r²SCAN+rVV10 gives the band of the Ir-C stretch of CH2 bonded to C and Ir (one mode per cell) at the reacting site before the step ZnEt* → Zn* + Et* (earlier: ZnEt2 dissociates at its bond to Et) on bare Ir(111) (1.0 nm² cell) an average length of the stretching bonds of 2.128 Å. LDA on r²SCAN+rVV10 geometries predicts that a free-standing (100) film of 6 cation layers cut from body-centred tetragonal (P42/mnm) ZnO (indexed on a 5.5 × 5.5 × 3.3 Å cell, 2×1 cell, with 4 H2O taken up on each face per 36 Å² cell) (remark: not checked against measurements) has a ΔE vs. bulk WZ (P63mc) + free H$_{2}$O at 0 K of -211.3 meV per cation and a polymorph energy of the parent crystal versus bulk wurtzite (P63mc) of 73.0 meV per cation. binary-encounter-Bethe (BEB) theory on G0W0 levels//ωB97X-D3(BJ) gives gaseous ZnMe(OMe) (name: methoxo(methyl)zinc) (remark: not checked against measurements) an electron energy at the peak of the ionisation cross section of 86 eV. HISS predicts that a Ge dangling bond (backed by two Si and one Ge) with added OH near the interface of SiO2 on relaxed Si0.25Ge0.75(001) (depth in Si$_{0.25}$Ge$_{0.75}$ = 0.9 Å, relative to interface 1) (remark: one site in one model; one charge is only metastable; a lower structure may be missing; the passivant also bonds to other atoms; its rebonding leaves an atom further out short of a bond; the same calculation in HSE06 missed its lab check) has an energy of the +2/+1 transition level relative to the valence-band edge of Si$_{0.25}$Ge$_{0.75}$ of -0.28 eV, an energy of the +2/0 transition level relative to the valence-band edge of Si$_{0.25}$Ge$_{0.75}$ of -0.41 eV and an energy of the +1/0 transition level relative to the valence-band edge of Si$_{0.25}$Ge$_{0.75}$ of -0.53 eV. RPBE//rev-vdW-DF2 predicts that AlH(CH$_{3}$)$_{2}$* → AlH(CH$_{3}$)* + CH$_{3}$* on the (111) face of Al$_{3}$Sc, Al/Sc-terminated, with 8.6 Cl nm⁻² preadsorbed (A = 1.16 nm²) has a barrier height from the adsorbed reactant to the transition state of 1.52 eV. r²SCAN+rVV10 gives AlN (wurtzite), Mg content 8.33% and Hf content 8.33% of cation sites (film orientation (0001), biaxial strain +3%, one Al$_{40}$Mg$_{4}$Hf$_{4}$N$_{48}$ SQS, switching path: uniform, via layered hexagonal) a mean anion displacement relative to the cations of 0.982 Å and an effective anion charge averaged over the switching path of -3.06 e. RPBE-D3//r²SCAN+rVV10 gives SiMe3Cl adsorbed on Si(111), with one F on each top Si atom (coverage 0.87 per nm², intact) (remark: not checked against measurements; an idealized termination) an E$_{ads}$ (negative for stable adsorption) of -0.24 eV. HSE06 predicts that a N substitutional on P complexed with a Si substitutional on Ga in zinc-blende gallium phosphide (charge 0, spin 1/2, about Cs symmetry, nucleus: Ga with 4 P at 2.35 to 2.41 Å, 4.07 Å from the atom with the most spin, mean of 2 alike) (remark: probably depends on the cell's size; the isotropic part lacks core polarization) has a smallest-magnitude principal value of the ⁶⁹Ga hyperfine tensor of 182 MHz, a middle principal value of A(⁶⁹Ga) by magnitude of 184 MHz and a largest-magnitude principal value of the ⁶⁹Ga hyperfine tensor of 197 MHz. HSE06 ΔSCF on r²SCAN geometries predicts that an In atom (neighbours O at 2.05, 2.08, 2.15, 2.43 and 2.45 Å; H at 1.90 Å; nearest metal In at 3.13 Å; 1.9 Å from the defect) at an O vacancy holding one H (charge +1; as H on metal; the missing O was bonded to 4 In; nearest metals In at 2.0 Å, In at 2.3 Å, In at 2.5 Å, In at 2.9 Å and Zn at 3.4 Å) in a-InZnO (In:Zn = 5:1) (remark: not checked against measurements; a learned potential made the glass; without the cell's charged background, about 0.2 eV higher per unit of positive charge) has an In 3d core-level shift (CLS) from the mean In binding energy in the pristine film of -0.10 eV. ωB97M-V/SMD//B3LYP-D4 gives Si–O bond cleavage in Si(CH$_{2}$CH$_{2}$CF$_{3}$)(CH$_{3}$)$_{2}$-OSiH$_{3}$ (silylated oxide or low-k film cluster model) by OH⁻ in aqueous solution (3 added explicit waters, c(etchant) = 1 mol/L, along the associative path) (remark: this method missed its lab check; the change with temperature is unreliable) a free energy of activation ΔG$_{act}$ (80 °C, max. rise from reactants or any prior minimum) of 81.6 kJ/mol and a log10 of the Eyring rate constant per bond (s⁻¹) at 80 °C and 1 M etchant of 0.8. rev-vdW-DF2 predicts that the band of the antisymmetric C-H stretch of CH3 bonded to Ga (2 modes per cell) at the reacting site after the step GaMe3 → GaMe2* + Me* on pristine Mo(110) (simulation cell of 1.1 nm²) (remark: not checked against measurements; the product may have lower forms) has an out-of-plane IR intensity per cell of 0.5 km/mol. HISS predicts that a P vacancy near the interface of Al2O3 on In-terminated InP(001) (1.9 Å into the InP from interface 2, the lower cation-terminated (001) face of InP against Al2O3, at a site bonded to 4 In) (remark: one site in one model; one charge is only metastable; the same calculation in HSE06 missed its lab check) has an energy of the -1/-2 transition level relative to the valence-band edge of InP of 2.12 eV and an energy of the -2/-3 transition level relative to the valence-band edge of InP of 2.04 eV. RPBE predicts that a single Pt adatom on Ag(111) under 1.5% of biaxial tension (remark: the same calculation in r2SCAN+rVV10 missed its lab check on metal adatoms) has an adsorption energy referenced to the isolated gas-phase atom (negative if bound) of -3.235 eV. PBEsol on HSE06 geometries gives a S substitutional on N complexed with a vacancy on the Ga sublattice in wurtzite gallium nitride (P6$_{3}$mc, hexagonal) (charge -1, spin 1/2, about C1 symmetry, nucleus: S with 3 Ga at 2.24 to 2.27 Å, part of the defect, 3.08 Å from the atom with the most spin) a ³³S NQCC of 7.34 MHz and a net unpaired spin inside the atomic Voronoi polyhedron of 0.015 electrons. r²SCAN-D4//ωB97X-D3(BJ) predicts that the gas-phase dissociative ionization e⁻ + SiCl(NMe2)2 → SiCl(NMe2) + NMe2⁺ (rearranged) + 2 e⁻ (remark: not checked against measurements) has a 0 K thermochemical limit for the reaction of 7.96 eV. PBEsol predicts that P42/nmc tetragonal HfO$_{2}$, La on 6.25% of cation sites, compensating O vacancies on 1.56% of O sites (epitaxial constraint: polar phase (111), biaxial strain 0%, orientation of lowest energy for this phase, 1 SQS, Hf$_{30}$La$_{2}$O$_{63}$) (remark: the same calculation in r2SCAN+rVV10 missed its lab check; the tetragonal cell is distorted, and is tetragonal only on average) has an energy difference from the polar Pca2_1 film, E − E$_{film}$(Pca2_1) of 25.4 meV per formula unit. dielectric-dependent range-separated hybrid r²SCAN gives substitutional F at the S site in a freestanding 2H-MoS$_{2}$ monolayer under a compressive biaxial strain of 2% (remark: such values missed their lab check) a (+/0) CTL above the VBM of 1.53 eV, a donor ionization energy (+/0) of 1.49 eV, a vacuum-referenced (+1/0) charge transition level of -5.05 eV, an acceptor ionization energy (0/-) of 2.57 eV, a (0/-) CTL below the CBM of 0.44 eV and a vacuum-referenced (0/-1) charge transition level of -4.00 eV. r²SCAN with half a core hole predicts that an O atom (neighbours Ga at 1.86 Å (which has 4 O), Zn at 1.96 Å (4 O), In at 2.07 Å (5 O)) in amorphous 4:1:1 indium-gallium-zinc oxide (pristine, quenched model 7, 1 eV broadening, energies calibrated against the measured ZnO peak) (remark: not checked against measurements; a learned potential made the glass) has a σ$_{peak}$ (O K-edge absorption, 1st of 2 peaks) of 1.14 Mb and a maximum cross-section σ$_{max}$ of O K-edge absorption peak 2 of 2 of 0.58 Mb. r2SCAN predicts that a normal Zr-O bond at the orthorhombic Hf$_{0.5}$Zr$_{0.5}$O$_{2}$(100)/amorphous SiO$_{2}$ interface (0.6 Å into the orthorhombic Hf0.5Zr0.5O2 from interface 1, total charge 0, reaction: Zr-O + H2O → Zr-OH + H-O) (remark: one path at one site in one model; a route with other bond changes is lower; only H's modes are counted, with one too many at the saddle; not checked against measurements) has a zero-point energy correction to the forward activation energy, with hydrogen of -0.123 eV, a ZPE(TS) − ZPE(initial state), D isotope of -0.087 eV, a zero-point shift of the backward barrier, protium of -0.097 eV, a zero-point energy correction to the reverse barrier for deuterium of -0.069 eV, a zero-point energy correction to the reaction energy, with hydrogen of -0.025 eV and a zero-point energy contribution to ΔE of reaction, with deuterium of -0.018 eV. optB88-vdW//rev-vdW-DF2 predicts that the elementary step AlH$_{2}$Cl* → AlH$_{2}$* + Cl* on the Al/Cu-terminated η2-CuAl(001) surface, with cell axes ordered b < c < a (remark: this method puts whole depositions too far uphill) has a Δ$_{r}$E for separately adsorbed species of 0.00 eV. rev-vdW-DF2 predicts that 5 Nb atoms clustered on an α-cristobalite SiO$_{2}$(101) surface having 4.9 single surface hydroxyls (one OH per Si) per nm² (non-reacted adsorption configuration) (remark: the same calculation in r2SCAN+rVV10 missed its lab check; may include a change of the surface itself; rests on an intact structure that is metastable against reacting with the surface; the flat form isn't level) has a flat-lying to heaped or upright conversion energy of -1.76 eV. r2SCAN predicts that Cr on Zn's site in MgZn3Se4 (P-43m) (an ordered alloy) has an unpaired-spin count for q = +2 of 2, an unpaired-spin count for q = +1 of 3, an unpaired-spin count for q = 0 of 4, an unpaired-spin count for q = -1 of 5, a m$_{loc}$(Cr), q = +2, PAW-sphere projection of 2.33 μB and a m$_{loc}$(Cr), q = +1, PAW-sphere projection of 2.88 μB. RPBE on rescaled rev-vdW-DF2 geometries predicts that inward diffusion of O at the Si-terminated tetragonal MoSi2(112) surface (the most weakly bound atom of an adsorbed layer of 9.7 O atoms/nm² (8 per cell), with the others left on the surface, from its most stable site up to 2.15 Å deep to that 2.15 to 4.3 Å deep) (remark: not checked against measurements; the layer reconstructs the surface, and other reconstructions may be lower; a whole plane shifted sideways, so it may depend on the slab's size; metastable, as a structure with a displaced host atom lies over 1 eV lower; not the effective barrier, as the route passes a lower minimum that would trap the atom) has a saddle-point energy relative to the initial site, ZPE not included of 3.19 eV. r²SCAN+rVV10//rev-vdW-DF2 gives the reaction 13 Al(CH3CH(CH2)CH3)3(g) + 3 [CuI]3(g) → Cu9Al4(s) + 9 Al(CH3CH(CH2)CH3)2I(g) + 21 CH3C(CH2)CH3(g) + 21/2 H2(g) (remark: this method missed its lab check, putting depositions too far uphill) a ΔE$_{elec}$ of reaction of 3.24 eV, a free energy change of the reaction at 200 °C, 1 bar of each gas of -16.90 eV, a free energy change of the reaction at 300 °C, 1 bar of each gas of -20.49 eV and a free energy change of the reaction at 400 °C, 1 bar of each gas of -24.10 eV. rev-vdW-DF2 predicts that NiCp(NO) adsorbed on Ni/Si-terminated NiSi(111) precovered with 2.6 H per nm² (1.16 nm² cell) has a net QTAIM charge on the adsorbate of -1.69 e, an adsorption-induced work function change of -0.53 eV and a highest unscaled harmonic adsorbate frequency ω$_{max}$ of 3160 cm-1. G0W0@ωB97X-D3(BJ)//ωB97X-D3(BJ) predicts that gaseous Ir(MeCp)(CO) (name: carbonyl(methylcyclopentadienyl)iridium) (remark: not checked against measurements; a ground state's spin is unsure) has a binding energy of occupied level 19, counted from the highest, with levels of like energy grouped of 15.0 eV, a binding energy of occupied level 20, counted from the highest, with levels of like energy grouped of 15.8 eV, a binding energy of occupied level 21, counted from the highest, with levels of like energy grouped of 17.3 eV, a binding energy of occupied level 22, counted from the highest, with levels of like energy grouped of 18.2 eV, a binding energy of occupied level 23, counted from the highest, with levels of like energy grouped of 18.4 eV and a binding energy of occupied level 24, counted from the highest, with levels of like energy grouped of 18.5 eV. HSE06 predicts that an O vacancy with 2 H atoms added near the interface between HfO$_{2}$ and Si(001) (6.5 Å inside the amorphous HfO$_{2}$ layer from interface 1, the top (001) Si face) (remark: one site in one model; the passivant doesn't stay bonded at the defect; its depth differs with its charge) has a net spin polarization N↑ − N↓ in charge state +4 of 0.00 μB. r²SCAN ΔSCF on r²SCAN+rVV10 geometries predicts that a Cl atom (bonded to C, and to Cu of the surface; one of 2 alike) of intact adsorbed CCl4 on bare Cu(111) surface (coverage = 1.14/nm2) (remark: not checked against measurements; at best metastable, as a reacted form is lower) has a Cl 2p3/2 BE shift (after adding the work function of the surface without adsorbates, reference: Cl attached to C in CCl$_{4}$ vapor) of -2.10 eV, a Cl 2p3/2 BE shift, initial-state part (adsorbate-free surface WF added, reference: Cl bonded to C in gas-phase CCl$_{4}$) of 1.14 eV and a Cl 2p3/2 BE shift due to final-state effects, referenced to Cl bound to C in CCl$_{4}$ vapor (WF of the adsorbate-free surface added to the BE) of -3.24 eV. HSE06 on r²SCAN+rVV10 geometries predicts that AlN, layered hexagonal, buckling suppressed by constraint, cation-site dopants B (8.33%) and La (8.33%) (zero external stress, random alloy modelled by one Al$_{40}$B$_{4}$La$_{4}$N$_{48}$ SQS) (remark: not checked against measurements) has an E$_{VBM}$ − E$_{VBM}$(wurtzite), aligned at the anions of 0.08 eV and a lowest unoccupied level relative to that of the wurtzite phase, aligned at the anions of -0.42 eV. ωB97X-D3(BJ) predicts that the gas-phase oxidative addition Cu(hfac) + CH3CH2I → Cu(C2H5)(hfac)I (hfac: hexafluoroacetylacetonate) has a Hirshfeld partial charge on the Cu atom of the first reactant of 0.47 e, a C–I bond length (reacting bond, second reactant) of 2.13 Å, a MBO(C–I) for the reacting bond in the second reactant of 1.03 and a partial atomic charge (Hirshfeld) on the reacting carbon of the second reactant of -0.08 e. HSE06 gives a Sc substitutional on Si complexed with a vanadium substitutional on Si in 4H-silicon carbide (both on k sites of Si, spin moment 1 μB in charge state -1 and 2 μB in charge state -2) (remark: the pair isn't bound at some charges; such barriers missed their lab check, and real ones can be far lower) a classical barrier for electron capture at charge state -1 (configuration-coordinate diagram) of 0.00 eV and a non-radiative electron-capture barrier by Marcus theory, starting from charge state -1 of 0.00 eV. HSE06 predicts that interstitial hydrogen near the interface of a HfO$_{2}$ layer on Ga-terminated GaAs(001) (2.5 Å into the GaAs from interface 2, the lower cation-terminated (001) face of GaAs against HfO2, bonded to 1 As at charge +1, bonded to 1 Ga at charge -1) (remark: one site in one model; a metastable level; its depth differs with its charge; this method missed its lab check; includes rebonding) has a defect level above the GaAs VBM for a change of charge from 0 to -1 with atoms frozen in the initial-state geometry of 1.78 eV, an ionic relaxation energy in charge state -1 after a vertical transition from charge state 0 of 1.08 eV and a mass-weighted displacement ΔQ between charge states 0 and -1 of 10.1 amu^½ Å.